Simulation summary

Si dangling bond back-bonded to two Si and one O near the HfO2/Si(001) interface, 0.4 Å into the Si from interface 1, the upper (001) face of Si against HfO2, total charge 0, reaction: Si-H + H2O → Si-OH + H2 by r2SCAN+rVV10 (remark: one path at one site in one model; not checked against measurements) => final-state energy minus the summed energies of the separate neutral passivated site and gas-phase H2O molecule -0.99 eV